formula, space group, theory, remark, result
SrAuGe3, "I4mm, #107", r2SCAN, -, mean interband ε2 from 800 to 2500 nm 26
NiPd4Pt, C2/m, r2SCAN, -, shear modulus 64.7 GPa; Young's modulus 175 GPa; Poisson ratio 0.35; density 13 g/cm³; hydrostatic bulk modulus 193 GPa; universal anisotropy index 0.78
L21 Co2FeSn, -, r2SCAN, "metallic, and in good metals electrons carry most of the heat", bulk over shear modulus 2.14; longitudinal sound speed 5.67 km/s; transverse sound speed 3.04 km/s; mean sound speed 3.40 km/s; Debye temperature 428 K; minimum lattice thermal conductivity 1.2 W/(m K)
Cs3K2CeF9, "P-3m1, #164", r2SCAN, -, electron density of states mass 37 m_e; effective density of conduction states at 300 K 5.6e+21 per cm³; distance to the next conduction band 0.25 eV; hole mass 18 m_e; hole density of states mass 25 m_e; effective density of valence states at 300 K 3.1e+21 per cm³